According to HSE06 on r2SCAN geometries, a Zn atom (bonded to 4 O; to 5 O without the defect; 2.60 Å from the defect) at an O vacancy holding two H (charge +2; as one H on metal and a hydroxyl; the missing O was bonded to 2 In, 1 Ga and 1 Zn; nearest metals Ga at 1.9 Å, In at 2.2 Å, In at 2.6 Å, Zn at 2.6 Å and Zn at 3.5 Å) in low-density non-crystalline InGaZnO<sub>4</sub> (mass density 4.75 g/cm³) (remark: such values missed their lab check; a learned potential made the glass) has a C_Q (e²qQ/h) of ⁶⁷Zn of -47.0 MHz.